Simulation summary

When Na2AgCuSe2 (space group P-6m2) is calculated with PBEsol, the B0 is 39 GPa.
When hcp Au (space group P63/mmc) (started as hcp) is calculated with rSCAN (remark: doubtful), the energy relative to fcc is 2.83 meV atom⁻¹.
When L12 TiNi3 (space group Pm-3m) is calculated with PBEsol+SOC, the calculated band-gap energy is 0.00 eV.
We ran PBEsol on Ag₃Ga (space group Pm3̄m, No. 221) and found that its average volume per atom is 16.4 Å³ per atom.